DFT results

compound  system  functional  remark  core-level Ru 3d5/2 binding energy (from the Fermi level, calibrated to one measured line) [eV]  core-level Ru 3d5/2 binding-energy shift (relative to the substrate's own line) [eV]
Ru(0001) with one hcp-bound O atom per four top-layer Ru atoms (2×2 periodicity)  surface Ru atom (bonded to 9 Ru, and to O of the adsorbate; 1.1 Å below the adsorbate-free surface's top heavy atom; one of 2 alike) beside adsorbed atomic O, coverage 0.99 × 10¹⁴ cm⁻²  PBEsol ΔSCF on r2SCAN+rVV10 geometries  a bond of the surface opens  280.07  0.08